Calculated properties

formula	case	theory	remark	Arrhenius activation energy of desorption of the gaseous product (250 °C) [eV]	log10 of the rate constant of desorption of the gaseous product in s⁻¹ (250 °C)
OH-terminated a-WO3 (4.1 OH/nm²) as a model for tungsten native oxide	reaction C4H10O3P* + H2O → BuPO3H2 + OH* at a full inhibitor layer of butylphosphonic acid (bound by BuPO3H2 + OH* → PC4H10O3* + H2O; 1.4 per nm²), lateral cell area 1.46 nm², under 10 Pa of gas	transition-state theory on HSE06-D3(BJ)//r2SCAN+rVV10	r2SCAN+rVV10 missed its lab check on layers' densities and losses; one patch of a glass that a learned potential made; with estimated vibrations	1.19	7.8
bare W(110)	reaction C9H13O3Si* + H2O → SiPh(OMe)3 + OH* at a full inhibitor layer of trimethoxy(phenyl)silane (bound by SiPh(OMe)3 → SiC9H13O3* + ½ H2; 1.3 per nm²), 1.48 nm² cell, gas at 10 Pa	transition-state theory on optB88-vdW//r2SCAN+rVV10	r2SCAN+rVV10 missed its lab check on layers' densities and losses; some of the layer's molecules broke further as it was packed	3.01	-6.6
amorphous SiO2 (4.1 OH per nm²) after chemisorption of Mo(PhEt)2 as O-Mo(PhEt)(PhEt·H)* at O-H* sites, with no ligand released	reaction Mo(PhEt)(PhEt·H)* + H2 → MoH(PhEt)(PhEt·H)* + H* (with that H on an atom that held the fragment, and then MoC16H22 leaves to the gas), lateral cell area 1.45 nm², under 10 Pa of gas	transition-state theory on optB88-vdW//r2SCAN+rVV10	not checked against measurements; one patch of a glass that a learned potential made; the precursor's own reaction is doubtful; the slab has a lower form	1.55	4.9
Si(100)(2×1) saturated with one NH2/H pair per dimer (all NH2 on one side of the row)	reaction [C4H9S]* + HfCl4 → Cl* + [C4H9S]HfCl3 at a full inhibitor layer of butanethiol (bound by BuSH + NH2* → C4H9S* + NH3; 3.4 per nm²), lateral cell area 1.18 nm², under 10 Pa of gas	transition-state theory on rev-vdW-DF2//r2SCAN+rVV10	not checked against measurements; the separated products may be too high; with estimated vibrations	0.72	12.5